Simulation summary

DFT-PBEsol gives Ga₄InP₂Sb₃ (R3m) a density of states within about 0.2 eV of the Fermi level of 0.034 states/eV per atom.
SevenNet-0+D3(BJ) (machine-learned potential) gives Al₂YScN₄ (P2/m) (-1.5% isotropic strain within the (010) plane) a volume of 11 Å³ per atom.
DFT-r2SCAN gives SnTiBa₂O₆ (P4/mmm) a formation energy of -3.0 eV per atom.
MACE-MPA-0+D3(BJ) (machine-learned potential) gives BiSbTe₃ (R3m) a volume of 33 Å³ per atom.
DFT-r2SCAN gives YSc2Ga2N5 (Imm2) (-0.8% uniaxial strain along [001]) a lattice constant a of 3.157 Å, a lattice constant b of 4.602 Å, a lattice constant c of 15.64 Å, a density of 5.675 g/cm³, a mean distance to the nearest neighbour of 2.172 Å and a shortest distance from Y to its first shell of neighbours of 2.286 Å.
r²SCAN+rVV10 gives NiFe₃P₄ (Cm) (remark: doubtful: it includes the strain energy of another functional's geometry) a formation energy of -0.2 eV per atom.
DFT-PBE gives cadmium(II) telluride (CdTe) (P6₃/mmc) a mean Fermi velocity of 4.484 10⁵ m/s and an energy relative to the zinc blende structure of 203.2 meV/atom.
MACE-MPA-0 (machine-learned potential) predicts that Fe₂Ba₃O₅S (P4/mmm) (remark: without LO-TO splitting) has a highest zone-center phonon of 622 cm⁻¹.
HSE06@PBE gives GaYN₂ (R3̄m) (in the unit cell of YInN₂) a computed band gap of 1.9 eV.
DFT-PBEsol gives Cd₂As₃I (C2/c) (+1.5% isotropic strain within the (001) plane) an electron effective mass of 0.26 electron masses.
PET-OMat-S (machine-learned potential) gives MnNi4Co5 (P3m1) (+3% uniaxial strain along [1-100], other dimensions held) an energy relative to the unstrained cell of 9.019 meV/atom and a uniaxial stress, positive in tension of 8.771 GPa.
DFT-PBEsol gives Ge3C (P3m1) (-0.8% uniaxial strain along [11-20]) a volume of 17 Å³ per atom.